Computed values

We ran r2SCAN on Au_Cu (4-fold site) in tetragonal Ca2MgCu3As4 (P-4m2) (1 in every 12 substituted) and found that its density of states within about 0.4 eV of the Fermi level is 0.131 states/eV per atom.

We ran MS-PBEl on trigonal SiTe (P-3m1) and found that its density of states within about 0.4 eV of the Fermi level is 0.218 states/eV per atom.

We ran r2SCAN on neutral Va_Sn (next to 4 S and 2 Se) in monoclinic TiSnS2Se2 (Cm) (calculated in a cell of 36 atoms) and found that its density of states within about 0.4 eV of the Fermi level is 0.172 states/eV per atom.

When Sn_Ge (site 2 of 5) in triclinic Ge5Si2C9 (P1) (1 in every 15 substituted) is calculated with GFN1-xTB (tight binding) (remark: doubtful: it relaxed to a cell whose proportions differ from the given one's by over 8%), the density of states within about 0.4 eV of the Fermi level is 0.191 states/eV per atom.

We ran AM05 on tetragonal NbRh (P4/mmm) and found that its density of states within about 0.4 eV of the Fermi level is 0.856 states/eV per atom.

We ran PBEsol on Ru_Co in monoclinic Hf4CoBi2 (C2/c) (1 in every 4 substituted) and found that its density of states within about 0.4 eV of the Fermi level is 0.757 states/eV per atom.

We ran optB88-vdW on In_Ta in rhombohedral TaS2 (R-3m) (8.33% In doping) (remark: doubtful: the cells may differ in a second way, such as a distortion that only some of them made, so their differences needn't come from the stated change) and found that its density of states within about 0.4 eV of the Fermi level is 0.318 states/eV per atom.

When tetragonal CaNiN (P42/mmc) is calculated with r²SCAN+rVV10, the density of states within about 0.4 eV of the Fermi level is 0.461 states/eV per atom.